First-principles data

one Fe atom adsorbed on bare β-Mo2N-type tetragonal W2N(001) by RPBE (remark: the same calculation in r2SCAN+rVV10 missed its lab check on barriers; the adatom is only metastable, as it can enter the surface; the adatom is metastable, as it's lower once it enters or rearranges the surface; the surface is metastable, as it has a lower form) → Ea for hopping along the fast-diffusion direction 0.915 eV
isolated manganese adatom on the (111) surface of silver subjected to 3% tensile biaxial strain by RPBE (remark: not checked against measurements) → Ea for hopping along the fast-diffusion direction 0.036 eV